Calculated properties

Task: estimate the r²SCAN+rVV10 result for a free-standing (101) film of 12 cation layers cut from monoclinic (P21/c) HfO2 (bare) (remark: not checked against measurements).
Answer: mean cation–O bond length for 2-coordinate O at the surface 1.98 Å, average Bader charge of 2-fold coordinated surface O -1.26 e, mean cation–O bond length for 3-coordinate O at the surface 2.11 Å, average Bader charge of 3-fold coordinated surface O -1.31 e, mean cation–O bond length for 4-coordinate O at the surface 2.18 Å and average Bader charge of 4-fold coordinated surface O -1.36 e